Simulation summary

Crystal & Symmetry & Case & Theory & Remark & Isotropic ¹H hyperfine coupling a [MHz] & Axial ¹H hyperfine coupling b (A∥ = a + 2b) [MHz] & Net spin on the atom (in its Voronoi cell) [electrons] \\
\hline
Si2N2O & Cmc21 & N on O's site next to interstitial H, charge -1, spin 1/2, about Cs symmetry, nucleus: H with 1 N at 1.03 Å, part of the defect, 2.42 Å from the atom with the most spin & r²SCAN on HSE06 geometries & this charge is never the stable one & 166 & 1.11 & 0.093 \\